Simulation summary

pristine Ti(0001), C atom (in C3H7O; bonded to 3 H and C; one of 2 alike) of reacted iPrOH (split into C3H7O (on Ti) and H (on Ti)), adsorbate coverage of 0.84 per nm²
functional: PBEsol ΔSCF on r2SCAN+rVV10 geometries
remark: not checked against measurements; other products may be lower
core-level C 1s binding-energy shift (relative to C bonded to 3 H and C in gaseous iPrOH, a mean over 2 such atoms, after adding the adsorbate-free surface's work function): -1.19 eV

MgZn7Se8 (F-43m), Re on Zn's site, an ordered alloy, on the 4b site with 4 Se neighbours at a mean 2.47 Å
functional: r2SCAN with HSE06 band edges
remark: a charge may not be stable
most positive thermodynamically stable charge state: 3 e

layered hexagonal (held flat) ZnO with Si on 2.08% of the cation sites and compensating vacancies on 2.08% of the cation sites, stress-free, one quasi-random Zn46SiO48 cell
functional: r2SCAN+rVV10
mean atomic charge of Zn from Bader analysis: 1.31 e
mean atomic charge of Si from Bader analysis: 3.29 e
mean atomic charge of O from Bader analysis: -1.33 e

Al monomer at a close-packed step on Ag(100)
functional: transition-state theory on RPBE with r2SCAN+rVV10's prefactor
remark: the same calculation in r2SCAN+rVV10 missed its lab check on barriers; the prefactor is assumed, and may be tenfold off
frequency per pathway of exchange descent at the step edge at 25 °C: 2.6e+10 s⁻¹
frequency per pathway of exchange descent at the step edge at 100 °C: 7.9e+10 s⁻¹
frequency per pathway of exchange descent at the step edge at 250 °C: 2.8e+11 s⁻¹

single Bi atom adsorbed on monolayer WSe2
functional: r2SCAN+rVV10
minimum adatom–Se distance in the ground-state adsorption geometry: 3.66 Å
vertical distance above the outermost atom of the clean surface, at the minimum-energy site: 3.13 Å
QTAIM (Bader) charge at the minimum-energy site: 0.08 e
size of the adatom's Hirshfeld spin moment at its lowest-energy binding site: 2.65 μB

α-Al2O3(0001) bearing 15.3 bridging OH per nm² (hydroxylated), reaction O-H* + (O)2SiH(NMe2)* → (O)3SiH* + HNMe2 (later ligand exchange; following O-H* + SiH(NMe2)3 → O-SiH(NMe2)2* + HNMe2 and then O-H* + O-SiH(NMe2)2* → (O)2SiH(NMe2)* + HNMe2; the grafted Si is bonded to two O of the surface), calculated in a cell of 1.37 square nanometers
functional: transition-state theory on r2SCAN+rVV10
remark: this method missed its lab check on barriers; a higher saddle may lie on the way
common logarithm of the barrier-crossing rate coefficient in s⁻¹ at 100 °C: 1.6
common logarithm of the barrier-crossing rate coefficient in s⁻¹ at 200 °C: 3.9
common logarithm of the barrier-crossing rate coefficient in s⁻¹ at 300 °C: 5.4
common logarithm of the barrier-crossing rate coefficient in s⁻¹ at 400 °C: 6.4

α-cristobalite SiO2(101) with 4.9 single silanols per nm², C atom (in C12H31GaN3; bonded to 2 H, N and C; C-N 1.49 Å, C-C 1.51 Å; one of 2 alike) of reacted Ga(NEt2)3 (turned into C12H31GaN3 (with H from the slab, on O)), coverage 0.61 per nm²
functional: r2SCAN on r2SCAN+rVV10 geometries
remark: other products may be lower
initial-state Bader charge of C (no core hole): 0.33 e
net Bader charge of the core-ionized carbon atom, core-hole charge included: -0.76 e
number of electrons gained by the adsorbate on core-hole formation from Bader analysis, which overestimates the charge transfer: 0.07
peak-to-peak variation of the initial-state carbon 1s shift among like atoms: 0.12 eV

amorphous Ga-Zn-O with Ga:Zn = 5:1, Ga atom (bonded to 5 O; to 4 O without the defect; 3.70 Å from the defect) at an O vacancy (charge +2; the missing O was bonded to 2 Ga and 1 Zn; nearest metals Zn at 2.2 Å, Ga at 2.4 Å, Ga at 2.9 Å, Zn at 3.3 Å and Ga at 3.3 Å)
functional: LAK on r2SCAN geometries
remark: such values missed their lab check; a learned potential made the glass; includes a lasting rearrangement of the glass
⁷¹Ga quadrupole coupling constant (C_Q): 11.5 MHz

B1 PbS, point defect Mo_i
functional: DD-RSH-CAM
remark: a lower state may be missing; a charge may not be stable; this method missed its lab check on levels
no-phonon line energy for electron trapping by the defect in charge state +4: 0.36 eV
d_FC (electron capture, initial charge state +4): 0.42 eV
average vibrational quantum for electron capture by a centre of charge +4: 25 meV
lower limit of the Huang-Rhys parameter for electron capture at q = +4: 16.6
classical barrier for nonradiative electron capture in the +4 charge state: 0.00 eV

(0001) surface of β-Si3N4 with NH2 and NH coverages of 6.0 and 6.0 nm⁻², N atom (in C8H20N3W; bonded to C and W; one of 2 alike) of the adsorbed product of the step N-W(NtBu)2(NMe2)* + NH3 → N-W(NtBu)2(NH2)* + HNMe2 (earlier: W(NtBu)2(NMe2)2 binds at N-H and loses NMe2 as HNMe2), adsorbate coverage of 0.67 per nm²
functional: r2SCAN ΔSCF on r2SCAN+rVV10 geometries
remark: its lab check passed, but had no case like this; the product may have lower forms
N 1s BE (vs. E_vac of the adsorbate-free surface, one-point calibration to experiment): 401.12 eV
N 1s CLS relative to the substrate component: 0.70 eV
N 1s BE shift from the substrate line (initial-state part only): 1.14 eV
N 1s final-state shift vs. the substrate line: -0.44 eV

amorphous In-Ga oxide (In:Ga = 1:2), In atom (bonded to 5 O; to 6 O without the defect; 3.81 Å from the defect) at an O vacancy (charge +2; the missing O was bonded to 1 In and 2 Ga; nearest metals Ga at 2.0 Å, Ga at 2.3 Å, In at 2.5 Å, Ga at 2.9 Å and Ga at 3.1 Å)
functional: LAK on r2SCAN geometries
remark: such values missed their lab check, which had only other elements; a learned potential made the glass; the sign means little, as η is near 1
¹¹⁵In NQCC (C_Q): -267 MHz

InAlP2:Sn (P-4m2, [Sn] = 3.4×10²⁰ cm⁻³, 3.12% of Al sites), chemically ordered alloy, periodic neutral impurities, r2SCAN lattice of the undoped host, spin-orbit coupling neglected
functional: TASK on r2SCAN geometries
remark: not checked against measurements
ΔE_VBM (doped minus undoped, host cores aligned): -0.009 eV
unfolded spectral weight of the valence band maximum: 99 %
tin character of the valence band edge: 0.3 %
minority-spin VBM minus majority-spin VBM: 0.012 eV
host-core-aligned shift of the conduction band minimum (CBM) with doping: -0.017 eV
band-unfolding weight of the CBM state: 98 %

Ge monovacancy in the vicinity of the Si0.5Ge0.5(001)/SiO2 interface with Si0.5Ge0.5 epitaxially strained to Si, distance into Si0.5Ge0.5 from interface 2: 6.2 Å, first coordination shell of 2 Ge and 2 Si
functional: HISS
remark: one site in one model; not converged with the cell's size; the same calculation in HSE06 missed its lab check
effective correlation energy U for defect charge q = 0: 0.43 eV
effective correlation energy U for defect charge q = -1: 0.32 eV

As at the coincidence interface of Cu(111) with Ru(0001), one solute atom per 0.72 nm², matched at 13:12 surface cells, rotated by 16.1°, Ru strained by -2.7% and -2.7%
functional: DFT-PBEsol
remark: not checked against measurements; an idealized interface, with no sites tried inside the Ru
ΔE_seg for the most stable segregation site, bulk Cu substitutional reference (negative = attractive): -0.43 eV

clean monoclinic HfO2(-111) slab, F atom (in C5HF6O2; bonded to C; F-C 1.33 Å; one of 2 alike) of reacted hexafluoroacetylacetone (enol) (split into C5HF6O2 (on Hf) and H (on O)), adsorbate coverage of 0.76 per nm²
functional: r2SCAN ΔSCF on r2SCAN+rVV10 geometries
remark: not checked against measurements; other products may be lower
F 1s chemical shift relative to F bonded to C in gas-phase Hhfac, mean over 3 alike atoms: -0.51 eV
initial-state part of the F 1s shift (relative to F bonded to C in gaseous Hhfac, a mean over 3 such atoms): 0.60 eV
final-state (screening) part of the F 1s shift (relative to F bonded to C in gaseous Hhfac, a mean over 3 such atoms): -1.11 eV

short-circuited W(110)/wurtzite Zn0.67Mg0.33O(0001)/W(110) capacitor, 8 cation layers, ordered zigzag-chain alloy, bcc W electrodes lattice-matched to the film, monodomain
functional: RPBE on r2SCAN+rVV10 geometries
remark: not checked against measurements; the electrode is strained by up to 5.7%; an interface reacted; carriers spilled into the film in r2SCAN+rVV10, so barriers and fields reflect a pinned band edge, not the interface
out-of-plane electric field E_film (negative if opposed to the polarization P): 3.5 MV/cm

an extra W atom in amorphous Al3O3N, charge 0, mean over cells' lowest sites
functional: HSE06 on r2SCAN geometries
remark: not checked against measurements; a learned potential made the glass
solution energy referenced to the isolated W atom: -1.94 eV

bare Mo(110) surface, band of the B-Cl stretch of Cl bonded to B and Mo (mixed with the symmetric Mo-B stretch of B bonded to two Cl and three Mo; one mode per cell) at the reacting site after the step BCl3 → BCl2* + Cl*, cell covering 1.1 square nanometres
functional: r2SCAN+rVV10
remark: not checked against measurements; the product may have lower forms
surface-normal component of the infrared intensity per cell: 23 km/mol

α-OSn, Y_Sn–Na_Sn complex, charge 0, atom: Na with 4 O at 2.30 to 2.35 Å, part of the defect
functional: r2SCAN ΔSCF
remark: such values missed their lab check, which had only other elements
Na 1s binding energy minus that of sodium substituting for tin in charge state -1: 0.29 eV
Na 1s BE shift due to initial-state effects, relative to the Na-on-Sn defect at q = -1: 0.23 eV
final-state contribution to the Na 1s core-level shift relative to Na on the Sn site in charge state -1: 0.06 eV

thermal ALD of TiSi2 on Si/Ti-terminated C54-TiSi2(131) (axes a < b < c) from TiBr4, then SiHCl3, then H2, doses: 10 Pa for 2 s then 100 Pa for 10 s then 100 Pa for 10 s, with 5 s purges
functional: a mean-field microkinetic model on RPBE//rev-vdW-DF2 (worse than guessing on published processes)
remark: this model missed its lab check; some by-products' volatility is assumed; no growth of TiSi2; that may be false, as this functional puts deposition too far uphill; not yet steady
net GPC (Si, 100 °C): 0.0060 atoms/nm²
net GPC (Ti, 100 °C): 0.00 atoms/nm²

Ir-site Ag at the [1-10] symmetric tilt Σ3 (112) grain boundary in CsCl-type IrAl, one solute per 0.88 nm² of boundary area
functional: DFT (r2SCAN)
remark: not checked against measurements
Rice-Wang change in work of separation per solute atom, solute at its most stable site on either fracture surface (negative if embrittling): -1.26 eV
Δ(2γ_int), solute at its most stable site on either fracture surface: -0.23 J m⁻²
energy to transfer the solute from a substitutional site in bulk IrAl to its most stable site on either fracture surface: -2.02 eV

zinc-blende InP (F-43m), Ta on In's site, net spin 0 μB at charge +2 and 1 μB at charge +1
functional: DD-r2SCAN
remark: the carrier changes its orbital on the way; from an extrapolated curve; such barriers missed their lab check, and real ones can be far lower
classical barrier for electron capture at charge state +2 (configuration-coordinate diagram): 0.93 eV

Ge(100)-(2×1):H with one H per dimer atom, etch step (*Ge)GeCl3 → *GeCl + GeCl2(g) (GeCl2 leaving; once the site has reacted with 2 HCl), computational cell spanning 1.28 nm² in the surface plane
functional: HSE06-D3(BJ)//r2SCAN+rVV10
remark: r2SCAN+rVV10 missed its lab check on barriers; may include the relief of strain in an etched pit
reverse barrier height measured from the adsorbed product state: 0.32 eV

fluorinated rutile TiO2(110), with 5.2 terminal F and 5.2 bridging F per nm², etch step *TiF2 + *O + HF(g) + H2O(g) → *TiF2-F + *O-H + H2O(g) (HF splitting its H-F bond over TiF2 and O, with H2O as the proton's relay), at a site where one Ti atom starts bonded to O at 1.86, O at 1.90, O at 1.90, O at 2.02, F at 1.97, F at 1.97 Å, 1.15 nm² cell
functional: RPBE//r2SCAN+rVV10
remark: not checked against measurements; sensitive to the slab's thickness; the product is barely a minimum; the surface is metastable, as it has a lower form
reaction energy with products still adsorbed, relative to the separated reactants: 0.98 eV